DFT results

formula; case; method; remark; result
otherwise clean Ge(001)-2×1; reaction CH3* + H* → CH4(g) (recombinative desorption) at the two atoms of one dimer (Ge-CH3 and Ge-H), 2.56 nm² cell; transition-state theory on r²SCAN+rVV10; this method missed its lab check on barriers; "base-10 logarithm of the barrier-crossing rate constant in s⁻¹ at 300 °C -7.7; base-10 logarithm of the barrier-crossing rate constant in s⁻¹ at 400 °C -4.5; base-10 logarithm of the barrier-crossing rate constant in s⁻¹ at 500 °C -2.2"
otherwise unpassivated Si(001)-(2×1); "reaction C(CH3)3* → H* + CH2C(CH3)2(g) (β-hydride elimination; the group's β H atom goes to a surface Si atom that is two bonds from its site) at the two atoms of one dimer (Si-C(CH3)3 and Si-H), 2.36 nm² cell"; transition-state theory on HSE06-D3(BJ)//r²SCAN+rVV10; "not checked against measurements; a state with two lone dangling bonds may have a lower, spin-polarized form"; "base-10 logarithm of the barrier-crossing rate constant in s⁻¹ at 400 °C -1.4; base-10 logarithm of the barrier-crossing rate constant in s⁻¹ at 600 °C 2.0; base-10 logarithm of the barrier-crossing rate constant in s⁻¹ at 800 °C 4.1; base-10 logarithm of the barrier-crossing rate constant in s⁻¹ at 1000 °C 5.6"
clean, fully strained Si0.75Ge0.25(001)-2×1, lattice-matched in plane to Si (strain −1.0%); reaction Al (adatom) + Si (top layer) → Al (top layer) + Si (adatom) (an adatom's exchange into the top layer), 2.36 nm² cell; transition-state theory on rev-vdW-DF2//r²SCAN+rVV10; "not checked against measurements; one random arrangement of the alloy"; "base-10 logarithm of the barrier-crossing rate constant in s⁻¹ at 400 °C 3.6; base-10 logarithm of the barrier-crossing rate constant in s⁻¹ at 600 °C 5.7; base-10 logarithm of the barrier-crossing rate constant in s⁻¹ at 800 °C 7.0; base-10 logarithm of the barrier-crossing rate constant in s⁻¹ at 1000 °C 8.0"
amorphous HfO2 surface bearing 6.7 OH groups per nm²; reaction O-H* + MoO2Cl2 → O-MoO2Cl* + HCl (first ligand exchange), 1.19 nm² cell; transition-state theory on ωB97M-V//r²SCAN+rVV10; "r2SCAN+rVV10 missed its lab check on barriers; one patch of a glass that a learned potential made; the products lie above the transition state; the saddle may be that of another motion"; "log k (base 10, s⁻¹) referenced to the adsorbed state, T = 100 °C 2.2; log k (base 10, s⁻¹) referenced to the adsorbed state, T = 200 °C 5.0; log k (base 10, s⁻¹) referenced to the adsorbed state, T = 300 °C 6.8; log k (base 10, s⁻¹) referenced to the adsorbed state, T = 400 °C 8.0"
fluorinated (10-10)-oriented wurtzite ZnO, fluorine areal density 11.9×10¹⁴ cm⁻²; ligand transfer F* + In(CH3)3 → CH3* + InF(CH3)2, which hands CH3 to a top Zn atom (originally bonded to 4 F and 1 O), 1.34 nm² cell; transition-state theory on HSE06-D3(BJ)//r²SCAN+rVV10; "r2SCAN+rVV10 missed its lab check on barriers; a higher saddle may lie on the way; the barrier may be largely the molecule's release from another site; the products lie above the transition state; the surface is metastable, as it has a lower form"; "common logarithm of the elementary-step rate constant in s⁻¹ at 150 °C, referenced to the adsorbed state 9.6; common logarithm of the elementary-step rate constant in s⁻¹ at 250 °C, referenced to the adsorbed state 10.3; common logarithm of the elementary-step rate constant in s⁻¹ at 350 °C, referenced to the adsorbed state 10.7"
α-cristobalite SiO2(101) with 4.9 Q3 silanols (single Si-OH) per nm²; "reaction O-HfI3* + NH3 → O-HfI2(NH2)* + HI (co-reactant's ligand exchange; following O-H* + HfI4 → O-HfI3* + HI; the grafted Hf is bonded to one O and one OH of the surface), 1.63 nm² cell"; transition-state theory on RPBE//r²SCAN+rVV10; "r2SCAN+rVV10 missed its lab check on barriers; a lower path may exist; the products lie above the transition state"; log k (base 10, s⁻¹) referenced to the adsorbed state, T = 400 °C 1.6
unpassivated clean InAs(110) surface; reaction Bi (adatom) + As (top layer) → Bi (top layer) + As (adatom) (an adatom's exchange into the top layer), 1.57 nm² cell; transition-state theory on rev-vdW-DF2//r²SCAN+rVV10; "not checked against measurements; a lower path may exist"; "base-10 logarithm of the barrier-crossing rate constant in s⁻¹ at 400 °C 4.8; base-10 logarithm of the barrier-crossing rate constant in s⁻¹ at 550 °C 6.2; base-10 logarithm of the barrier-crossing rate constant in s⁻¹ at 700 °C 7.1"
β-Si3N4(0001) surface with 6.0 NH2/nm² and 6.0 NH/nm²; reaction N-H* + SiMe3(NHSiMe3) → N-SiMe2(NHSiMe3)* + CH4 (first ligand exchange), 1.50 nm² cell; transition-state theory on r²SCAN+rVV10; this method missed its lab check on barriers; "decadic logarithm of the unimolecular rate constant (s⁻¹) for reaction of the adsorbed complex at 100 °C -19.1; decadic logarithm of the unimolecular rate constant (s⁻¹) for reaction of the adsorbed complex at 200 °C -12.6; decadic logarithm of the unimolecular rate constant (s⁻¹) for reaction of the adsorbed complex at 300 °C -8.4; decadic logarithm of the unimolecular rate constant (s⁻¹) for reaction of the adsorbed complex at 400 °C -5.5"